Simulation summary

H2O* on Ni(111)
functional: r2SCAN+rVV10//rev-vdW-DF2
remark: the same calculation in rev-vdW-DF2 missed its lab check
adsorption energy (negative if bound): -0.59 eV

2H-MoSe2, Se-site H
functional: hybrid DFT (HSE06)
remark: this charge state isn't settled
distance from the H atom to its nearest neighbour, Mo (charge -2): 1.97 Å
displacement of the H atom from the lattice site (charge -2): 0.77 Å